DFT results

transition-state theory on r2SCAN+rVV10 run on amorphous Si₃N₄ film surface with NH₂ and NH site densities of 4.3 and 4.3 nm⁻², respectively, tetrakis(dimethylamido)hafnium adsorbed on a full inhibitor layer of HCOOH (bound by HCOOH + NH2* → CHO2* + NH3; 4.3 per nm²), less one molecule per cell,, simulation cell cross-section 1.16 nm² (remark: not checked against measurements; one patch of a glass that a learned potential made; the slab has a lower form; with estimated vibrations) finished: Arrhenius activation energy of molecular desorption at 250 °C = 1.08 eV, log10(ν_des / s⁻¹) for desorption of the intact molecule at 250 °C = 22.8, log10 of the molecular desorption rate constant in s⁻¹ at 150 °C = 9.9, log10 of the molecular desorption rate constant in s⁻¹ at 250 °C = 12.3
transition-state theory on r2SCAN+rVV10 run on bare Mo(110), MoO2Br2 adsorbed on a full inhibitor layer of (dimethylamino)trimethylsilane (bound by SiMe3(NMe2) → SiC5H14N* + ½ H2; 2.0 per nm²), less one molecule per cell,, 1.54 nm² cell (remark: not checked against measurements; with estimated vibrations) finished: Arrhenius activation energy of molecular desorption at 400 °C = 5.75 eV, log10(ν_des / s⁻¹) for desorption of the intact molecule at 400 °C = 18.2, log10 of the molecular desorption rate constant in s⁻¹ at 250 °C = -37.3, log10 of the molecular desorption rate constant in s⁻¹ at 400 °C = -24.9, log10 of the molecular desorption rate constant in s⁻¹ at 550 °C = -17.0
transition-state theory on optB88-vdW//r2SCAN+rVV10 run on amorphous HfO₂ with 6.7×10¹⁴ OH/cm², dichlorobis(cyclopentadienyl)hafnium adsorbed on a full inhibitor layer of aniline (bound by aniline + OH* → C6H6N* + H2O; 4.2 per nm²), less one molecule per cell,, simulation cell cross-section 1.19 nm² (remark: not checked against measurements; one patch of a glass that a learned potential made; with estimated vibrations) finished: Arrhenius activation energy of molecular desorption at 250 °C = 0.99 eV, log10 of the molecular desorption rate constant in s⁻¹ at 150 °C = 5.8, log10 of the molecular desorption rate constant in s⁻¹ at 250 °C = 8.1, log10 of the molecular desorption rate constant in s⁻¹ at 350 °C = 9.6
transition-state theory on optB88-vdW//r2SCAN+rVV10 run on OH-terminated disordered RuO₂ layer on Ru(0001) at 3.8 OH/nm², modelling native ruthenium oxide, tricarbonyl(trimethylenemethane)ruthenium adsorbed on a full inhibitor layer of butanethiol (bound by BuSH + OH* → C4H9S* + H2O; 3.8 per nm²), simulation cell cross-section 1.57 nm² (remark: not checked against measurements; its electronic state is in doubt; one patch of a glass that a learned potential made; with estimated vibrations) finished: Arrhenius activation energy of molecular desorption at 250 °C = 0.68 eV, log10 of the molecular desorption rate constant in s⁻¹ at 150 °C = 9.4, log10 of the molecular desorption rate constant in s⁻¹ at 250 °C = 11.0, log10 of the molecular desorption rate constant in s⁻¹ at 350 °C = 12.0
transition-state theory on optB88-vdW//r2SCAN+rVV10 run on methyl-functionalized amorphous SiO₂ (model of SiOCH) with 2.8 Si-CH₃/nm² and 1.4 OH/nm², tris(acetylacetonato)ruthenium adsorbed on a full inhibitor layer of bis(dimethylamino)dimethylsilane (bound by SiMe2(NMe2)2 + H* → SiC4H12N* + C2H7N; 0.7 per nm²), simulation cell cross-section 1.45 nm² (remark: not checked against measurements; crowded by its periodic images; one patch of a glass that a learned potential made; the slab may have a lower form; with estimated vibrations) finished: Arrhenius activation energy of molecular desorption at 250 °C = 1.32 eV, log10 of the molecular desorption rate constant in s⁻¹ at 150 °C = 3.6, log10 of the molecular desorption rate constant in s⁻¹ at 250 °C = 6.6, log10 of the molecular desorption rate constant in s⁻¹ at 350 °C = 8.6
transition-state theory on rev-vdW-DF2//r2SCAN+rVV10 run on clean (0001) surface of ruthenium, (cyclopentadienyl)tris(dimethylamido)hafnium adsorbed on a full inhibitor layer of (dimethylamino)trimethylsilane (bound by SiMe3(NMe2) → SiC5H14N* + ½ H2; 1.9 per nm²), less one molecule per cell,, simulation cell cross-section 1.57 nm² (remark: not checked against measurements; with estimated vibrations) finished: Arrhenius activation energy of molecular desorption at 250 °C = 1.78 eV, log10 of the molecular desorption rate constant in s⁻¹ at 150 °C = 2.6, log10 of the molecular desorption rate constant in s⁻¹ at 250 °C = 6.7, log10 of the molecular desorption rate constant in s⁻¹ at 350 °C = 9.4
transition-state theory on rev-vdW-DF2//r2SCAN+rVV10 run on clean (110) surface of tungsten, (cyclopentadienyl)tris(dimethylamido)hafnium adsorbed on a full inhibitor layer of butanethiol (bound by BuSH → C4H9* + S* + ½ H2; 2.7 per nm²), less one molecule per cell,, simulation cell cross-section 1.48 nm² (remark: not checked against measurements; with estimated vibrations) finished: Arrhenius activation energy of molecular desorption at 250 °C = 1.20 eV, log10 of the molecular desorption rate constant in s⁻¹ at 150 °C = 9.7, log10 of the molecular desorption rate constant in s⁻¹ at 250 °C = 12.5
transition-state theory on rev-vdW-DF2//r2SCAN+rVV10 run on amorphous TiO₂ with 4.1×10¹⁴ OH/cm², (cyclopentadienyl)trimethoxohafnium adsorbed, simulation cell cross-section 1.46 nm² (remark: not checked against measurements; one patch of a glass that a learned potential made) finished: Arrhenius activation energy of molecular desorption at 250 °C = 1.73 eV, log10 of the molecular desorption rate constant in s⁻¹ at 150 °C = 3.3, log10 of the molecular desorption rate constant in s⁻¹ at 250 °C = 7.2, log10 of the molecular desorption rate constant in s⁻¹ at 350 °C = 9.9, log10 of the molecular desorption rate constant in s⁻¹ at 450 °C = 11.8
transition-state theory on rev-vdW-DF2//r2SCAN+rVV10 run on amorphous MoO₃ surface bearing 4.1 OH groups per square nanometer, a model of the native oxide on Mo metal, HfCl4 adsorbed on a full inhibitor layer of (dimethylamino)trimethylsilane (bound by SiMe3(NMe2) + H* → SiC3H9* + C2H7N; 2.7 per nm²), less one molecule per cell,, simulation cell cross-section 1.46 nm² (remark: not checked against measurements; one patch of a glass that a learned potential made; with estimated vibrations) finished: Arrhenius activation energy of molecular desorption at 250 °C = 0.92 eV, log10 of the molecular desorption rate constant in s⁻¹ at 150 °C = 6.1, log10 of the molecular desorption rate constant in s⁻¹ at 250 °C = 8.2, log10 of the molecular desorption rate constant in s⁻¹ at 350 °C = 9.6
transition-state theory on optB88-vdW//r2SCAN+rVV10 run on clean TiN(100), isopropanol adsorbed, simulation cell cross-section 1.16 nm² (remark: not checked against measurements; its electronic state is in doubt) finished: Arrhenius activation energy of molecular desorption at 250 °C = 0.81 eV, log10 of the molecular desorption rate constant in s⁻¹ at 150 °C = 7.1, log10 of the molecular desorption rate constant in s⁻¹ at 250 °C = 8.9, log10 of the molecular desorption rate constant in s⁻¹ at 350 °C = 10.2, log10 of the molecular desorption rate constant in s⁻¹ at 450 °C = 11.1
transition-state theory on r2SCAN+rVV10 run on clean (111) surface of iridium, tricarbonyl(trimethylenemethane)ruthenium adsorbed, simulation cell cross-section 1.02 nm² (remark: the adsorbed molecule has a nearly broken bond) finished: Arrhenius activation energy of molecular desorption at 250 °C = 3.57 eV, log10(ν_des / s⁻¹) for desorption of the intact molecule at 250 °C = 18.7, log10 of the molecular desorption rate constant in s⁻¹ at 150 °C = -23.9, log10 of the molecular desorption rate constant in s⁻¹ at 250 °C = -15.7, log10 of the molecular desorption rate constant in s⁻¹ at 350 °C = -10.2, log10 of the molecular desorption rate constant in s⁻¹ at 450 °C = -6.2
transition-state theory on rev-vdW-DF2//r2SCAN+rVV10 run on clean (111) surface of copper, HfCl4 adsorbed on a full inhibitor layer of acetylacetone (enol) (bound by Hacac → C5H7O2* + ½ H2; 2.7 per nm²), less one molecule per cell,, simulation cell cross-section 1.48 nm² (remark: not checked against measurements; its electronic state is in doubt; the inhibitors move aside, over an unknown barrier; with estimated vibrations) finished: Arrhenius activation energy of molecular desorption at 250 °C = 1.83 eV, log10 of the molecular desorption rate constant in s⁻¹ at 150 °C = -5.0, log10 of the molecular desorption rate constant in s⁻¹ at 250 °C = -0.8, log10 of the molecular desorption rate constant in s⁻¹ at 350 °C = 2.0